When Al solute at the Σ5 (310)[001] STGB in bcc Mo (on Mo sites, solute coverage 6.37 atoms/nm²) is calculated with LAK + Landauer transport (remark: the same calculation in r2SCAN missed its lab check on pure metals' clean boundaries; the solute changed the boundary's structure; may not be converged), the specific resistance added to the clean boundary's is 0.993 fΩ m², the specific resistance is 1.70 fΩ m², the mean electron reflection probability is 66.8 % and the Landauer conductance per area is 0.3937 ×10¹⁵ S/m².
We ran LDA + Landauer transport on Mn at the Σ13 (431)[-111] symmetric tilt grain boundary in fcc Cu (substituting for Cu, 3.07 solute atoms per nm²) (remark: the same calculation in r2SCAN missed its lab check on pure metals' clean boundaries; the functionals differ widely on the added resistance; what a magnetic solute adds depends strongly on the functional; may not be converged) and found that its specific resistance added to the clean boundary's is 0.097 fΩ m², its specific resistance is 0.234 fΩ m², its mean electron reflection probability is 21.4 % and its Landauer conductance per area is 0.9115 ×10¹⁵ S/m².
We ran r²SCAN + Landauer transport on interstitial carbon at an asymmetric 22° grain boundary in hexagonal close-packed ruthenium, boundary planes (10 -9 -1 7)/(5 -11 6 7) (site 63 of 101, sorted from most to least stable with an ML potential, 0.84 solute atoms nm⁻²) (remark: this method missed its lab check on pure metals' clean boundaries) and found that its specific resistance added to the clean boundary's is -0.001 fΩ m², its specific resistance is 0.662 fΩ m², its mean electron reflection probability (incident from the (10 -9 -1 7) grain) is 50.7 %, its mean electron reflection probability (incident from the (5 -11 6 7) grain) is 51.8 % and its Landauer conductance per area is 0.7747 ×10¹⁵ S/m².